First-principles data

1. Fe1 Ni2 Pt1 [R3m, no. 160]: EAM (force field) lowest Γ-point phonon frequency excluding acoustic modes (imaginary reported as negative) 61.66 cm⁻¹
2. C11b Hf2Cu, +2.4% uniaxial strain along [001]: r²SCAN lowest Γ-point phonon frequency excluding acoustic modes (imaginary reported as negative) 123.5 cm⁻¹
3. zinc-blende indium phosphide, -3% uniaxial strain along [110]: Vashishta (force field) lowest Γ-point phonon frequency excluding acoustic modes (imaginary reported as negative) 325.6 cm⁻¹
4. ordered Cd0.25Zn0.75S0.25Te0.75 [Pmm2, no. 25]: PET-MAD-S 1.6 (machine-learned potential) lowest Γ-point phonon frequency excluding acoustic modes (imaginary reported as negative) 41.02 cm⁻¹